Relaxed structures from a DFT study of a P vacancy near the interface of Al2O3 on In-terminated InP(001)

They can include metastable forms and reference structures, such as a clean host or a free molecule. Learned potentials proposed many of the starting structures, and made any amorphous part.

A periodic cell (Al58H2In56O98P47, charge +2, net moment 1 μB), relaxed in r2SCAN:
261
Lattice="11.8136 0 0 0 11.8136 0 0.3338 0.4991 31.6408" pbc="T T T"
In 0.513 0.143 0.063
In 8.985 3.054 0.144
O 7.9 10.862 0.109
In 2.759 3.312 0.208
In 11.508 6.294 0.162
In 6.063 0.039 0.422
In 8.922 9.232 0.9
In 2.934 9.08 0.99
P 4.521 4.752 1.536
P 7.412 1.776 1.696
P 10.288 4.643 1.691
P 1.551 1.716 1.814
P 1.358 7.402 1.84
P 7.314 7.486 1.76
P 10.651 10.778 1.85
P 4.551 10.631 2.031
In 5.893 3.272 3.125
In 8.965 0.3 3.181
In 11.819 3.19 3.168
In 3.065 6.062 3.201
In 8.845 6.086 3.236
In 0.045 9.102 3.297
In 2.975 0.322 3.369
In 5.972 8.98 3.354
P 4.545 1.767 4.733
P 10.369 1.763 4.737
P 1.547 4.607 4.677
P 7.381 4.63 4.73
P 10.363 7.569 4.704
P 7.506 10.558 4.67
P 4.422 7.568 4.775
P 1.553 10.548 4.783
In 6.003 0.208 6.144
In 0.073 6.106 6.139
In 11.839 0.235 6.167
In 3.003 3.167 6.192
In 8.881 3.188 6.204
In 5.943 6.11 6.209
In 3.004 9.082 6.25
In 8.925 9.071 6.177
P 1.527 1.682 7.672
P 7.443 1.673 7.689
P 4.472 4.631 7.691
P 10.396 4.654 7.663
P 1.515 7.578 7.681
P 7.431 7.608 7.669
P 10.39 10.549 7.668
P 4.519 10.564 7.675
In 3.011 0.205 9.123
In 8.917 0.192 9.142
In 5.955 3.151 9.131
In 11.86 3.162 9.123
In 2.999 6.105 9.132
In 8.92 6.132 9.116
In 5.962 9.071 9.149
In 11.846 9.058 9.122
P 4.478 1.682 10.625
P 10.41 1.666 10.633
P 1.503 4.655 10.628
P 7.437 4.652 10.606
P 4.5 7.546 10.626
P 10.389 7.584 10.639
P 1.528 10.521 10.607
P 7.443 10.534 10.647
In 3.018 3.201 12.04
In 8.914 3.169 12.033
In 2.967 8.985 12.035
In 5.981 0.232 12.079
In 5.977 6.098 12.125
In 11.875 6.135 12.113
In 8.903 9.037 12.095
In 11.866 11.968 12.086
P 4.475 10.466 13.439
P 1.569 1.7 13.544
P 7.445 1.757 13.56
P 4.457 4.619 13.603
P 10.383 4.635 13.605
P 7.505 7.523 13.638
P 10.359 10.514 13.598
P 1.516 7.583 13.652
In 11.647 2.9 14.9
In 5.95 9.06 14.933
In 3.029 11.927 14.882
In 8.901 0.254 14.993
In 5.942 3.184 15.072
In 2.886 5.959 15.122
In 11.798 9.027 15.095
In 8.877 5.969 15.172
P 4.814 1.249 16.344
P 4.546 7.515 16.437
P 7.367 10.626 16.388
P 1.383 10.735 16.415
P 10.323 1.656 16.66
P 7.347 4.583 16.697
P 10.475 7.375 16.699
In 2.925 9.051 17.45
In 8.852 9.059 17.614
In 6.245 6.479 18.021
In 3.349 2.038 18.076
In 0.215 0.462 18.176
In 8.797 3.061 18.198
O 1.409 7.956 18.407
In 6.308 11.984 18.367
O 7.256 8.153 18.65
O 1.398 2.137 18.679
In 11.866 6.423 18.67
O 7.813 1.419 19.153
O 4.492 3.306 19.182
H 9.677 4.137 19.23
O 2.682 10.153 19.284
O 8.583 10.302 19.351
O 4.11 0.776 19.703
O 3.395 6.024 19.652
O 0.617 4.726 19.836
Al 1.286 9.076 19.761
O 5.644 10.394 19.806
Al 4.568 4.822 20.002
O 6.063 5.812 20.001
Al 7.118 9.343 19.975
O 11.371 9.373 20.004
O 11.517 11.831 20.112
Al 1.061 3.033 20.173
Al 3.925 10.914 20.313
Al 10.058 10.726 20.356
O 11.559 6.971 20.702
Al 4.375 2.271 20.825
Al 7.927 1.439 20.982
O 11.373 2.548 20.965
O 6.219 2.175 21.131
Al 3.042 6.819 21.125
O 2.184 8.325 21.092
O 2.534 2.992 21.17
O 9.498 0.496 21.341
Al 0.368 5.522 21.429
O 7.079 8.273 21.414
O 4.702 4.014 21.606
Al 6.143 6.728 21.57
Al 10.884 8.41 21.562
O 9.477 9.592 21.604
O 8.485 3.093 21.684
Al 11.337 0.884 21.849
O 3.136 10.644 21.955
Al 10.207 3.296 22.134
Al 6.658 3.688 22.149
O 2.039 5.662 22.094
O 4.476 6.921 22.141
O 7.267 11.944 22.128
O 4.241 1.128 22.323
O 10.847 4.923 22.423
O 1.221 0.931 22.541
Al 2.992 4.106 22.592
O 6.856 5.453 22.577
Al 2.117 9.257 22.624
O 9.799 7.446 22.676
Al 8.394 8.604 22.718
O 0.297 9.1 22.689
Al 5.917 1.044 22.838
Al 8.91 11.534 23.032
Al 2.803 12.102 23.023
O 10.802 11.481 23.207
O 10.936 2.272 23.389
O 6.437 2.667 23.576
O 1.546 3.749 23.75
Al 10.166 6.071 23.692
O 2.834 8.119 23.788
O 4.082 4.757 23.874
O 8.494 10.008 23.885
Al 1.022 2.049 23.968
Al 3.763 6.576 24.01
O 7.549 7.726 24.042
Al 11.742 10.266 24.003
O 8.758 1.15 24.143
O 1.779 10.382 24.214
Al 7.132 6.044 24.284
O 2.755 1.253 24.536
O 8.853 5.216 24.456
O 6.099 0.424 24.584
O 11.672 6.385 24.59
Al 7.255 1.748 24.826
Al 1.12 5.121 24.887
O 5.277 6.861 24.859
Al 10.23 1.647 25.098
Al 2.375 9.009 25.257
Al 8.132 8.97 25.318
O 12.019 1.427 25.397
Al 4.975 4.524 25.387
O 6.71 4.752 25.421
O 2.559 5.973 25.387
O 10.96 9.588 25.416
O 6.328 9.575 25.59
O 9.416 7.6 25.748
O 10.163 3.334 25.946
Al 8.453 4.142 25.901
Al 11.334 7.791 25.884
Al 3.648 1.388 26.075
O 4.574 2.943 26.126
Al 5.38 8.176 26.07
Al 6.038 11.241 26.067
O 7.77 2.513 26.263
O 1.214 8.344 26.374
O 3.704 8.767 26.359
O 9.684 0.477 26.473
O 1.001 4.279 26.452
O 4.519 11.8 26.737
O 8.56 9.733 26.912
Al 10.231 10.537 26.902
Al 0.71 0.987 26.998
O 4.465 5.313 26.997
Al 11.359 3.606 27.242
Al 2.589 5.085 27.156
O 11.075 6.544 27.192
Al 9.308 6.652 27.238
O 6.556 7.447 27.232
O 12.031 11.183 27.236
O 2.351 1.444 27.309
O 8.63 5.052 27.438
O 6.896 12.098 27.398
Al 8.389 1.292 27.597
Al 2.574 8.092 27.747
Al 4.791 3.638 27.894
O 11.492 2.006 28.033
O 1.902 6.433 28.104
Al 5.543 6.321 28.255
Al 7.645 8.86 28.27
O 3.05 3.792 28.373
O 10.792 9.433 28.42
O 4.145 7.542 28.515
Al 5.359 12.158 28.539
O 4.862 2.065 28.615
O 6.145 4.62 28.628
Al 12.064 6.142 28.56
O 6.069 9.683 28.612
O 8.832 7.479 28.663
O 8.568 2.68 28.765
O 11.644 4.44 28.82
O 1.984 9.527 28.845
Al 0.392 10.374 28.772
Al 3.043 1.92 28.945
Al 7.874 4.257 28.91
O 9.199 12.116 29.018
O 3.664 11.946 29.339
Al 10.634 1.236 29.418
Al 5.155 8.552 29.561
Al 10.004 8.403 29.684
O 11.467 7.128 29.806
O 8.46 9.543 29.778
O 6.109 7.091 29.914
O 11.778 11.725 29.89
Al 3.005 10.5 29.969
Al 8.037 11.213 29.998
O 6.435 12.025 30.012
O 1.719 2.163 30.144
Al 0.549 3.505 30.176
O 8.115 4.84 30.611
O 10.898 2.491 30.726
O 4.154 9.366 30.705
H 4.28 2.994 30.858
O 1.272 4.752 31.191
O 10.366 8.437 31.439
O 2.096 10.83 31.429
In 6.791 6.219 31.636

A periodic cell (Al58H2In56O98P47, charge +3), relaxed in r2SCAN:
261
Lattice="11.8136 0 0 0 11.8136 0 0.3338 0.4991 31.6408" pbc="T T T"
In 0.514 0.139 0.06
In 8.985 3.045 0.143
O 7.899 10.861 0.113
In 2.759 3.302 0.201
In 11.514 6.282 0.163
In 6.06 0.035 0.42
In 8.92 9.224 0.892
In 2.934 9.073 0.989
P 4.52 4.746 1.53
P 7.409 1.771 1.694
P 10.288 4.636 1.691
P 1.55 1.712 1.813
P 1.358 7.395 1.84
P 7.313 7.481 1.758
P 10.65 10.773 1.844
P 4.549 10.626 2.03
In 5.891 3.267 3.114
In 8.963 0.294 3.167
In 11.817 3.183 3.159
In 3.068 6.057 3.19
In 8.845 6.081 3.226
In 5.971 8.974 3.344
In 0.043 9.097 3.284
In 2.974 0.318 3.361
P 4.544 1.764 4.727
P 10.365 1.756 4.731
P 1.547 4.603 4.666
P 7.379 4.627 4.722
P 10.361 7.566 4.698
P 7.504 10.555 4.662
P 4.421 7.565 4.771
P 1.55 10.544 4.775
In 6.003 0.204 6.126
In 11.835 0.227 6.149
In 0.075 6.102 6.117
In 3 3.166 6.173
In 8.875 3.183 6.186
In 5.945 6.109 6.192
In 3.003 9.082 6.232
In 8.923 9.07 6.16
P 10.395 4.652 7.645
P 1.523 1.681 7.656
P 7.439 1.669 7.681
P 4.471 4.629 7.678
P 1.513 7.577 7.668
P 7.431 7.609 7.661
P 10.384 10.546 7.661
P 4.519 10.564 7.666
In 3.014 0.214 9.094
In 8.912 0.19 9.127
In 5.947 3.146 9.107
In 11.845 3.148 9.092
In 3.004 6.111 9.101
In 8.93 6.136 9.087
In 5.966 9.075 9.13
In 11.84 9.051 9.098
P 4.473 1.684 10.622
P 10.403 1.664 10.628
P 7.452 4.643 10.575
P 1.497 4.656 10.591
P 4.5 7.547 10.615
P 10.388 7.583 10.637
P 1.514 10.538 10.577
P 7.44 10.536 10.643
In 2.97 3.188 11.997
In 8.906 3.165 12.02
In 2.974 9.033 11.974
In 5.979 0.235 12.067
In 6.026 6.107 12.065
In 11.858 6.094 12.074
In 8.9 9.038 12.083
In 11.855 11.962 12.071
P 4.472 10.47 13.437
P 1.552 1.702 13.544
P 4.5 4.573 13.548
P 7.439 1.759 13.56
P 10.378 4.628 13.609
P 7.499 7.532 13.639
P 1.469 7.629 13.604
P 10.351 10.511 13.6
In 3.323 6.404 14.718
In 11.542 2.8 14.856
In 6.003 9.131 14.935
In 3.028 11.938 14.872
In 8.882 0.244 14.996
In 5.959 3.17 15.104
In 11.779 9.057 15.133
In 8.88 5.982 15.165
P 4.797 1.253 16.351
P 7.362 10.66 16.434
P 1.38 10.76 16.416
P 4.613 7.601 16.507
P 10.297 1.627 16.687
P 7.369 4.581 16.697
P 10.469 7.381 16.709
In 2.894 9.076 17.466
In 8.854 9.076 17.633
In 3.344 2.036 18.098
In 6.308 6.443 18.058
In 0.212 0.463 18.204
In 8.795 3.053 18.23
O 1.397 7.959 18.416
In 6.261 12.012 18.43
O 1.39 2.15 18.681
In 11.825 6.449 18.716
O 7.259 8.154 18.657
O 7.811 1.418 19.169
O 4.501 3.304 19.185
H 9.681 4.159 19.224
O 2.669 10.164 19.296
O 8.58 10.302 19.366
O 3.411 6.029 19.65
O 4.148 0.763 19.694
O 0.608 4.737 19.845
Al 1.277 9.077 19.783
O 5.637 10.377 19.821
Al 4.571 4.817 20.017
O 6.076 5.797 20.021
Al 7.12 9.34 19.994
O 11.359 9.367 20.01
O 11.52 11.826 20.129
Al 1.054 3.041 20.184
Al 3.924 10.904 20.335
Al 10.055 10.73 20.377
O 11.558 6.976 20.733
Al 4.382 2.269 20.841
Al 7.928 1.436 21.004
O 11.367 2.551 20.969
O 6.221 2.174 21.136
Al 3.047 6.815 21.13
O 2.187 8.32 21.098
O 2.536 2.987 21.166
O 9.499 0.495 21.352
O 7.081 8.265 21.423
Al 0.367 5.52 21.453
O 4.698 4.007 21.615
Al 6.146 6.722 21.594
Al 10.877 8.415 21.587
O 9.47 9.594 21.618
O 8.485 3.093 21.691
Al 11.333 0.892 21.878
O 3.134 10.636 21.963
Al 10.206 3.299 22.149
O 2.045 5.656 22.093
O 4.478 6.917 22.147
O 7.264 11.935 22.133
Al 6.662 3.682 22.166
O 4.241 1.11 22.32
O 10.842 4.924 22.438
O 1.224 0.929 22.551
Al 2.991 4.101 22.602
O 6.855 5.444 22.593
Al 2.118 9.249 22.636
O 9.797 7.447 22.692
Al 8.39 8.6 22.736
O 0.3 9.106 22.696
Al 5.913 1.028 22.855
Al 8.909 11.526 23.048
Al 2.8 12.089 23.039
O 10.8 11.475 23.217
O 10.937 2.26 23.388
O 6.433 2.652 23.584
Al 10.161 6.075 23.715
O 1.543 3.748 23.752
O 2.834 8.113 23.797
O 4.083 4.751 23.882
O 8.491 10.002 23.899
Al 1.031 2.045 23.982
Al 3.76 6.569 24.028
Al 11.747 10.268 24.018
O 8.755 1.148 24.148
O 7.545 7.719 24.051
O 1.787 10.383 24.219
Al 7.127 6.038 24.302
O 2.76 1.255 24.542
O 8.849 5.209 24.465
O 6.098 0.411 24.592
O 11.677 6.383 24.595
Al 7.251 1.739 24.841
Al 1.118 5.117 24.899
O 5.279 6.852 24.868
Al 10.229 1.639 25.108
Al 2.38 9.008 25.267
Al 8.13 8.961 25.332
O 12.019 1.418 25.402
Al 4.974 4.513 25.396
O 6.709 4.739 25.43
O 2.559 5.967 25.395
O 10.962 9.583 25.422
O 6.329 9.565 25.598
O 9.42 7.589 25.748
O 10.166 3.327 25.947
Al 8.454 4.133 25.909
Al 11.338 7.789 25.894
Al 3.65 1.381 26.086
O 4.575 2.933 26.133
Al 5.382 8.168 26.083
Al 6.036 11.229 26.077
O 7.772 2.505 26.273
O 1.218 8.34 26.38
O 3.707 8.761 26.366
O 9.683 0.469 26.477
O 1.003 4.269 26.459
O 4.516 11.79 26.743
O 8.562 9.723 26.923
Al 10.231 10.53 26.912
Al 0.709 0.981 27.006
O 4.466 5.303 27.005
Al 11.357 3.6 27.248
Al 2.591 5.077 27.167
O 11.078 6.538 27.195
Al 9.311 6.644 27.243
O 6.563 7.436 27.236
O 12.031 11.177 27.24
O 2.35 1.438 27.316
O 8.635 5.043 27.444
O 6.895 12.092 27.401
Al 8.389 1.282 27.605
Al 2.577 8.085 27.756
Al 4.794 3.63 27.903
O 11.49 2 28.038
O 1.905 6.426 28.109
Al 5.548 6.312 28.261
Al 7.65 8.849 28.282
O 3.052 3.784 28.383
O 10.793 9.426 28.425
O 4.15 7.534 28.517
Al 5.359 12.151 28.544
O 4.864 2.056 28.62
O 6.149 4.611 28.634
Al 12.067 6.136 28.564
O 6.074 9.674 28.615
O 8.837 7.47 28.669
O 8.577 2.67 28.773
O 11.643 4.435 28.825
O 1.986 9.521 28.849
Al 0.394 10.367 28.777
Al 7.878 4.247 28.915
Al 3.044 1.913 28.951
O 9.198 12.103 29.019
O 3.664 11.941 29.345
Al 10.629 1.23 29.421
Al 5.158 8.545 29.565
Al 10.01 8.393 29.691
O 11.472 7.123 29.809
O 8.464 9.533 29.791
O 6.114 7.086 29.917
O 11.777 11.72 29.892
Al 3.006 10.493 29.972
Al 8.037 11.204 30.002
O 6.435 12.016 30.014
O 1.722 2.159 30.152
Al 0.548 3.498 30.179
O 8.118 4.833 30.615
O 10.899 2.483 30.732
O 4.156 9.36 30.708
H 4.289 2.98 30.867
O 1.271 4.747 31.195
O 10.369 8.423 31.447
O 2.095 10.823 31.431
In 6.795 6.211 31.635

A periodic cell (Al58H2In56O98P47, charge +1), relaxed in r2SCAN:
261
Lattice="11.8136 0 0 0 11.8136 0 0.3338 0.4991 31.6408" pbc="T T T"
In 6.451 5.723 0
In 0.508 0.145 0.069
In 8.981 3.06 0.148
O 7.896 10.859 0.107
In 2.757 3.315 0.216
In 11.499 6.302 0.164
In 6.063 0.04 0.428
In 8.921 9.235 0.911
In 2.931 9.084 0.994
P 4.52 4.752 1.545
P 7.413 1.776 1.701
P 10.288 4.647 1.695
P 1.55 1.717 1.819
P 1.355 7.403 1.842
P 7.314 7.486 1.766
P 10.65 10.779 1.86
P 4.551 10.63 2.037
In 5.894 3.271 3.14
In 8.966 0.302 3.199
In 11.822 3.194 3.183
In 3.059 6.061 3.214
In 8.844 6.086 3.251
In 0.045 9.103 3.312
In 2.975 0.321 3.382
In 5.973 8.98 3.368
P 4.547 1.764 4.743
P 10.374 1.766 4.747
P 1.547 4.606 4.695
P 7.383 4.628 4.742
P 10.364 7.567 4.716
P 7.508 10.556 4.683
P 4.421 7.564 4.782
P 1.556 10.546 4.794
In 6.005 0.206 6.168
In 11.845 0.237 6.189
In 3.008 3.162 6.218
In 8.887 3.188 6.226
In 0.071 6.107 6.168
In 5.939 6.105 6.229
In 8.927 9.068 6.2
In 3.003 9.075 6.269
P 1.534 1.676 7.693
P 7.452 1.67 7.7
P 4.478 4.624 7.712
P 10.397 4.653 7.686
P 1.517 7.576 7.703
P 7.428 7.602 7.68
P 4.522 10.554 7.685
P 10.395 10.55 7.678
In 8.908 6.127 9.148
In 3.016 0.186 9.153
In 8.929 0.194 9.168
In 5.974 3.148 9.162
In 11.873 3.165 9.156
In 2.991 6.087 9.165
In 5.96 9.06 9.175
In 11.856 9.073 9.153
P 4.502 1.659 10.628
P 10.422 1.662 10.648
P 7.449 4.639 10.647
P 4.499 7.532 10.64
P 10.379 7.601 10.638
P 1.534 10.522 10.648
P 1.51 4.646 10.666
P 7.448 10.53 10.655
In 5.996 0.217 12.113
In 11.898 0.199 12.146
In 3.028 3.14 12.066
In 8.964 3.172 12.09
In 11.829 6.138 12.129
In 2.961 8.954 12.072
In 8.903 9.045 12.125
In 5.955 6.071 12.16
P 4.477 10.446 13.456
P 1.553 1.738 13.604
P 7.46 1.754 13.574
P 4.429 4.598 13.628
P 10.445 4.597 13.636
P 7.503 7.507 13.64
P 10.382 10.521 13.604
P 1.516 7.538 13.671
In 3.025 11.938 14.87
In 9.034 0.361 15.005
In 5.901 8.984 14.951
In 5.946 3.178 15.084
In 2.607 5.667 15.136
In 8.902 5.935 15.134
In 11.82 9.023 15.091
In 0.384 3.455 15.181
P 7.441 10.61 16.288
P 4.841 1.217 16.352
P 4.434 7.362 16.369
P 1.395 10.725 16.426
P 10.485 1.854 16.557
P 7.369 4.579 16.692
P 10.473 7.356 16.685
In 2.919 8.993 17.415
In 8.84 9.028 17.582
In 6.202 6.469 17.974
In 11.981 0.517 18.128
In 3.359 1.983 18.08
In 8.874 3.055 18.156
In 6.442 11.925 18.268
O 1.395 7.921 18.403
O 7.208 8.158 18.605
O 1.41 2.137 18.684
In 11.837 6.4 18.657
O 7.851 1.419 19.129
O 4.469 3.292 19.182
H 9.646 4.16 19.254
O 2.709 10.097 19.265
O 8.574 10.285 19.327
O 3.379 6.008 19.656
Al 1.291 9.059 19.739
O 4.005 0.783 19.755
O 0.615 4.721 19.838
O 5.653 10.422 19.773
Al 7.098 9.334 19.942
Al 4.561 4.811 19.988
O 6.047 5.813 19.977
O 11.381 9.37 20.008
O 11.502 11.83 20.075
Al 1.067 3.03 20.167
Al 10.057 10.715 20.329
Al 3.918 10.909 20.284
O 11.542 6.961 20.697
Al 4.353 2.263 20.822
Al 7.925 1.436 20.956
O 11.375 2.54 20.96
O 6.213 2.163 21.117
Al 3.034 6.814 21.121
O 2.168 8.314 21.092
O 2.523 3.001 21.187
O 9.497 0.488 21.328
Al 0.365 5.519 21.421
O 7.072 8.27 21.389
Al 6.135 6.721 21.543
O 4.704 4.013 21.6
Al 10.884 8.407 21.552
O 9.475 9.588 21.588
O 8.482 3.086 21.675
Al 11.338 0.867 21.81
O 3.134 10.642 21.947
Al 10.205 3.287 22.121
Al 6.651 3.685 22.126
O 2.033 5.666 22.104
O 4.472 6.923 22.135
O 7.271 11.946 22.121
O 4.24 1.145 22.344
O 10.845 4.916 22.418
O 1.214 0.925 22.529
Al 2.988 4.106 22.59
O 6.855 5.453 22.56
Al 2.111 9.258 22.614
O 9.792 7.445 22.671
Al 8.387 8.603 22.698
O 0.29 9.089 22.694
Al 5.92 1.05 22.821
Al 8.911 11.534 23.013
Al 2.803 12.106 23.006
O 10.803 11.479 23.192
O 10.933 2.281 23.392
O 6.443 2.672 23.563
Al 10.164 6.065 23.676
O 1.543 3.746 23.755
O 2.83 8.121 23.784
O 4.079 4.761 23.869
O 8.491 10.007 23.87
Al 1.006 2.046 23.952
Al 3.758 6.579 23.994
O 7.539 7.729 24.03
Al 11.736 10.265 23.994
O 8.761 1.144 24.138
O 1.769 10.379 24.213
Al 7.133 6.042 24.264
O 2.74 1.246 24.532
O 8.85 5.218 24.45
O 6.103 0.429 24.577
O 11.663 6.383 24.588
Al 7.259 1.751 24.809
Al 1.114 5.12 24.881
O 5.266 6.861 24.856
Al 10.227 1.652 25.09
Al 2.366 9.008 25.25
Al 8.126 8.973 25.303
O 12.012 1.428 25.393
Al 4.969 4.538 25.382
O 6.706 4.761 25.414
O 2.552 5.972 25.385
O 10.953 9.592 25.412
O 6.32 9.58 25.585
O 9.405 7.605 25.745
O 10.155 3.337 25.948
Al 8.445 4.146 25.895
Al 11.324 7.792 25.876
Al 3.641 1.393 26.062
O 4.563 2.953 26.12
Al 5.372 8.179 26.061
Al 6.035 11.25 26.058
O 7.763 2.514 26.251
O 1.206 8.344 26.371
O 3.695 8.768 26.357
O 9.679 0.482 26.473
O 0.992 4.285 26.452
O 4.516 11.81 26.73
O 8.552 9.739 26.902
Al 10.225 10.54 26.893
Al 0.706 0.99 26.991
O 4.458 5.32 26.998
Al 2.58 5.091 27.149
Al 11.353 3.607 27.24
O 11.064 6.549 27.19
Al 9.297 6.657 27.233
O 6.542 7.455 27.232
O 12.026 11.187 27.234
O 2.347 1.446 27.304
O 8.618 5.058 27.434
O 6.892 12.1 27.399
Al 8.383 1.297 27.591
Al 2.567 8.095 27.744
Al 4.783 3.642 27.888
O 11.49 2.007 28.032
O 1.893 6.436 28.102
Al 5.532 6.326 28.255
Al 7.635 8.868 28.26
O 3.041 3.796 28.368
O 10.784 9.437 28.416
O 4.133 7.546 28.519
Al 5.356 12.163 28.536
O 4.857 2.07 28.613
O 6.135 4.626 28.628
Al 12.055 6.145 28.557
O 6.059 9.689 28.611
O 8.821 7.485 28.657
O 8.552 2.686 28.756
O 11.637 4.443 28.819
O 1.977 9.53 28.845
Al 0.386 10.376 28.769
Al 3.036 1.924 28.939
Al 7.864 4.263 28.908
O 9.194 12.127 29.021
O 3.659 11.948 29.334
Al 10.636 1.235 29.417
Al 5.148 8.556 29.561
Al 9.993 8.409 29.68
O 11.456 7.129 29.805
O 8.452 9.551 29.767
O 6.1 7.094 29.917
O 11.775 11.723 29.893
Al 2.999 10.504 29.969
Al 8.032 11.22 29.996
O 6.429 12.031 30.014
O 1.714 2.162 30.14
Al 0.547 3.507 30.175
O 8.109 4.843 30.611
O 10.893 2.494 30.724
O 4.149 9.37 30.706
H 4.27 3.003 30.854
O 1.27 4.753 31.191
O 10.358 8.448 31.433
O 2.095 10.835 31.431
